Task: estimate the r²SCAN+rVV10 result for Cu3TaSe3S (space group R3m) (remark: doubtful: it includes the strain energy of another functional's geometry).
Answer: energy of mixing from Cu3TaSe4 and Cu3TaS4 in the P-43m structure -2.385 meV/atom